## YTb2Tl3Te6 [#12]
r2SCAN+rVV10 results
formation enthalpy: -1.24 eV atom⁻¹

## In2AuAg [#38]
r²SCAN results
formation enthalpy: -0.14 eV atom⁻¹

## Zn4Pd3MgLa2 [#115]
r²SCAN results
formation enthalpy: -0.58 eV atom⁻¹

## Rb3Na2ReO6 [C2/m]
r²SCAN results
formation enthalpy: -1.79 eV atom⁻¹

## Ir2MoGe3 [#26]
r²SCAN results
formation enthalpy: -0.21 eV atom⁻¹

## La2NiPd4As3 [P-4m2]
r²SCAN results
formation enthalpy: -0.89 eV atom⁻¹

## Zr2US6 [#162]
r2SCAN+rVV10 results
formation enthalpy: -1.75 eV atom⁻¹

## HoPdSn [P-62m]
r²SCAN results
formation enthalpy: -0.99 eV atom⁻¹

## AlGaCu2Ni2Zr2 [#115]
r²SCAN results
formation enthalpy: -0.49 eV atom⁻¹

## AlIrNb [#189]
r²SCAN results
formation enthalpy: -0.72 eV atom⁻¹

## ZnYLa2Te5 [#36]
r2SCAN+rVV10 results
formation enthalpy: -1.52 eV atom⁻¹

## In3Ti3Sc [#176]
r²SCAN results
formation enthalpy: -0.26 eV atom⁻¹